{"compound": "OH-terminated α-cristobalite SiO2(101) with 4.9 single Si-OH groups per nm²", "system": "band of the O-H stretch of weakly hydrogen-bonded OH bonded to Si (the higher in wavenumber of 2 such; 2 modes per cell) at the reacting site before the step O-H* + GaMe3 → O-GaMe2* + CH4, in-plane cell area of 1.6 nm²", "method": "rev-vdW-DF2", "mean length of the stretching bonds [Å]": 0.976}